unsupported (-111) nanosheet comprising 6 cationic layers of m-Hf0.5Zr0.5O2 (P21/c), Hf and Zr in alternate planes, bare, doped with 2 La for Hf and 1 O vacancy per 44 Å² cell, dopants in the middle layers; one-shot HSE06 on r2SCAN+rVV10 orbitals and geometries (remark: not checked against measurements); energy of solution of lanthanum from hexagonal La2O3, forming monoclinic HfO2: 0.987 eV per La
a free-standing (-111) film of 6 cation layers cut from monoclinic (P21/c) HfO2, bare, doped with 1 La for Hf and 1 interstitial H per 44 Å² cell, dopants in the middle layers; LDA on r2SCAN+rVV10 geometries (remark: not checked against measurements); doping reaction energy (reactants: H2O and hexagonal La2O3, by-product: monoclinic HfO2): 0.630 eV per La; magnitude of the doping-induced change in the vacuum-level step: 0.58 eV